HoAu2 [I4/mmm] | DFT-r2SCAN | nearest neighbours (Au–Au): 2.95 Å | nearest neighbours (Ho–Au): 3.00 Å
Cr2Rh6Pt [C2/m] | DFT-r2SCAN | sizes of spin moments (with spin-orbit coupling, Cr): 2.73 μB
YMg11Zn [C2/m] | DFT-r2SCAN | nearest neighbours (Mg–Zn): 2.85 Å | nearest neighbours (Mg–Mg): 2.86 Å | nearest neighbours (Y–Mg): 3.54 Å
SrCa4Zn5 [P4/mmm] | DFT-r2SCAN | interband ε2 (0.5 eV): 62 | interband ε2 (0.75 eV): 20 | interband ε2 (1 eV): 9.3 | interband ε2 (1.25 eV): 6.1 | interband ε2 (1.5 eV): 5.0 | interband ε2 (2 eV): 10
Ni8Ir2Ge [C2/m] | DFT-r2SCAN | field gradient Vzz (Ge): 1.46 ×10²¹ V/m² | field gradient's asymmetry (Ge): 0.24 | quadrupole coupling size (Ge): 6.92 MHz | highest NQR line (Ge): 1.15 MHz
CoPd2Cu [P4/mmm] | DFT-r2SCAN | log moment slope with log volume: 0.08 | hydrostatic bulk modulus: 175 GPa
Pd3Cu2Au6 [P-1] | DFT-r2SCAN | volume: 16 Å³/atom
Y2RuZn4 [P4/nmm] | DFT-r2SCAN | permittivity at 633 nm (ε1): 2.4 | permittivity at 633 nm (ε2): 31
Sr12Zn6In [Im-3] | DFT-r2SCAN | shear modulus: 9.6 GPa | Young's modulus: 24.6 GPa | Poisson ratio: 0.28 | density: 3.67 g/cm³ | hydrostatic bulk modulus: 18.8 GPa | universal anisotropy index: 0.17
YFe4Ge2 [P42/mnm] | r²SCAN + SOC | magnetic anisotropy constant: -0.90 MJ/m³ | magnetic anisotropy energy: -0.15 meV per magnetic atom | spin magnetisation: 1.08 T
Mg2Pd8Se [Immm] | DFT-r2SCAN | plasma frequency: 3.50 eV | rms Fermi velocity: 4.59 ×10⁵ m/s | resistivity times mean free path: 19.5 ×10⁻¹⁶ Ω m² | lowest plasma frequency: 3.37 eV | highest plasma frequency: 3.63 eV | resistivity times mean free path along best axis: 18.5 ×10⁻¹⁶ Ω m²
MnAmI6 [C2/m] | r²SCAN+U+rVV10 | net magnetic moment: 0.0 μB/atom
IrPdSi [Pnma] | DFT-r2SCAN | reflectance (450 nm): 48 % | reflectance (550 nm): 52 % | reflectance (633 nm): 53 % | reflectance (650 nm): 53 %
RaGeN2 [Cmce] | DFT-HSE06 | computed least direct gap: 3.11 eV | computed band gap with spin-orbit coupling: 3.07 eV | computed least direct gap with spin-orbit coupling: 3.12 eV
Sc3Si2 [P4/mbm] | DFT-r2SCAN | permittivity at 633 nm (ε1): 8.0 | permittivity at 633 nm (ε2): 17
BaSr2Sc2O6 [I4/mmm] | DFT-r2SCAN | shear modulus: 48.0 GPa | Young's modulus: 125 GPa | Poisson ratio: 0.31 | density: 4.77 g/cm³ | hydrostatic bulk modulus: 108 GPa | universal anisotropy index: 1.0
RbTcH2Br8 [C2/m] | r²SCAN+rVV10 | formation energy: -0.6 eV/atom
Ba4SrAg5 [P4/mmm] | DFT-r2SCAN | wavelength (dip in reflectance): 650 nm | reflectance (dip in reflectance): 26 %
Pd3AgZn [C2/m] | DFT-r2SCAN | elastic constant (C11): 218 GPa | elastic constant (C12): 109 GPa | elastic constant (C13): 134 GPa | elastic constant (C22): 198 GPa | elastic constant (C23): 139 GPa | elastic constant (C33): 185 GPa
Mg3VBr8 [R-3m] | DFT-HSE06 | sizes of the largest moments within atomic spheres (V): 2.59 μB
La12Zn5In [Immm] | DFT-r2SCAN | field gradient Vzz (In): -6.50 ×10²¹ V/m² | field gradient's asymmetry (In): 0.73 | quadrupole coupling size (In): 121 MHz | highest NQR line (In): 19.3 MHz
BaMg2In2 [P4/nmm] | DFT-r2SCAN | states at the Fermi level per eV per atom of its element (Ba 5d): 0.70 | states at the Fermi level per eV per atom of its element (In 5s): 0.045 | states at the Fermi level per eV per atom of its element (In 5p): 0.82
Ca2Cu3O5 [Immm] | r²SCAN+U | nearest neighbours (Cu–O): 1.91 Å | nearest neighbours (Ca–O): 2.48 Å
Na6Co(SO4)4·4H2O [P-1] | r²SCAN+U | volume: 11 Å³/atom